HSE06 ΔSCF on r²SCAN+rVV10 geometries gives a Cl atom (in ClHf; bonded to Hf) of the adsorbed product of the step O-H* + (O)2HfCl2* → (O)3HfCl* + HCl (earlier: HfCl4 binds at O-H and loses Cl as HCl, then the grafted group loses Cl as HCl to another O-H) on hydroxylated monoclinic HfO2(001) surface (7.6 bridging OH/nm²) (adsorbed at a surface density of 0.95 × 10¹⁴ per cm²) (remark: not checked against measurements; the product may have lower forms) a core-level Cl 2p3/2 binding-energy shift (relative to Cl bonded to Hf in gaseous HfCl4) of -2.53 eV.
PBEsol ΔSCF on r²SCAN+rVV10 geometries gives a Cl atom (bonded to Zr of the surface; accepting an H bond from O) of reacted SiMe3Cl (split into C3H9Si (on O) and Cl (on Zr)) on hydroxylated monoclinic ZrO2(001) surface (7.5 bridging OH/nm²) (adsorbed at a surface density of 0.93 × 10¹⁴ per cm²) (remark: not checked against measurements; other products may be lower) a core-level Cl 2p3/2 binding-energy shift (relative to Cl bonded to Si in gaseous SiMe3Cl) of -2.61 eV.
r²SCAN ΔSCF on r²SCAN+rVV10 geometries predicts that a Cl atom (in Cl3Ge; bonded to Ge; accepting an H bond from O; one of 3 alike) of reacted GeCl4 (split into Cl3Ge (on Si) and Cl (on Si)) on (2×1)-reconstructed Si(100) surface with one Si–OH and one Si–H per dimer, all Si–OH on the same side of the row (adsorbed at a surface density of 0.85 × 10¹⁴ per cm²) (remark: not checked against measurements; the surface is metastable, as it has a lower form; includes a rearrangement of the slab; other products may be lower) has a core-level Cl 2p3/2 binding-energy shift (relative to Cl bonded to Ge in gaseous GeCl4) of -2.78 eV, an initial-state part of the Cl 2p3/2 shift (relative to Cl bonded to Ge in gaseous GeCl4) of -1.04 eV and a final-state (screening) part of the Cl 2p3/2 shift (relative to Cl bonded to Ge in gaseous GeCl4) of -1.74 eV.
r²SCAN ΔSCF on r²SCAN+rVV10 geometries predicts that a Cl atom (bonded to Mo, and to 2 Rh of the surface; one of 2 alike) of intact adsorbed MoCl5 on Rh(111) (clean surface) (adsorbed at a surface density of 1.01 × 10¹⁴ per cm²) (remark: not checked against measurements; includes a rearrangement of the slab) has a core-level Cl 2p3/2 binding-energy shift (relative to Cl bonded to H in gaseous HCl, after adding the adsorbate-free surface's work function) of -3.67 eV, an initial-state part of the Cl 2p3/2 shift (relative to Cl bonded to H in gaseous HCl, after adding the adsorbate-free surface's work function) of 0.93 eV and a final-state (screening) part of the Cl 2p3/2 shift (relative to Cl bonded to H in gaseous HCl, after adding the adsorbate-free surface's work function) of -4.60 eV.
r²SCAN ΔSCF on r²SCAN+rVV10 geometries predicts that a Cl atom (bonded to Al of the surface) of the adsorbed product of the step BCl3 → BCl2* + Cl* on bare α-Al2O3(0001) (coverage 0.73 per nm²) (remark: not checked against measurements; the product may have lower forms) has a core-level Cl 2p3/2 binding-energy shift (relative to Cl bonded to B in gaseous BCl3) of -3.66 eV, an initial-state part of the Cl 2p3/2 shift (relative to Cl bonded to B in gaseous BCl3) of -2.72 eV and a final-state (screening) part of the Cl 2p3/2 shift (relative to Cl bonded to B in gaseous BCl3) of -0.94 eV.
r²SCAN ΔSCF on r²SCAN+rVV10 geometries gives a Cl atom (bonded to 2 Ga of the surface; one of 2 alike) of reacted SiCl4 (split into Cl2Si (on O) and 2 × Cl (on Ga)) on bare β-Ga2O3 (010) surface (adsorbed at a surface density of 0.73 × 10¹⁴ per cm²) (remark: not checked against measurements; the surface is metastable, as it has a lower form; other products may be lower) a core-level Cl 2p3/2 binding-energy shift (relative to Cl bonded to Si in gaseous SiCl4) of -1.31 eV, an initial-state part of the Cl 2p3/2 shift (relative to Cl bonded to Si in gaseous SiCl4) of 0.35 eV and a final-state (screening) part of the Cl 2p3/2 shift (relative to Cl bonded to Si in gaseous SiCl4) of -1.66 eV.
r²SCAN ΔSCF on r²SCAN+rVV10 geometries predicts that a Cl atom (bonded to Ti, and to Ti of the surface; one of 3 alike) of intact adsorbed TiCl4 on bare anatase TiO2(101) (coverage 0.86 per nm²) (remark: not checked against measurements) has a core-level Cl 2p3/2 binding-energy shift (relative to Cl bonded to Ti in gaseous TiCl4) of -2.35 eV, an initial-state part of the Cl 2p3/2 shift (relative to Cl bonded to Ti in gaseous TiCl4) of -0.84 eV and a final-state (screening) part of the Cl 2p3/2 shift (relative to Cl bonded to Ti in gaseous TiCl4) of -1.51 eV.
PBEsol ΔSCF on r²SCAN+rVV10 geometries predicts that a Cl atom (in Cl3Ti; bonded to Ti, and to Ti of the surface; one of 3 alike) of the adsorbed product of the step TiCl4 → TiCl3* + Cl* on clean TiN(100) slab (adsorbed at a surface density of 0.86 × 10¹⁴ per cm²) (remark: not checked against measurements; not fully relaxed in its magnetic state; the product may have lower forms) has a core-level Cl 2p3/2 binding-energy shift (relative to Cl bonded to Ti in gaseous TiCl4, after adding the adsorbate-free surface's work function) of -3.80 eV.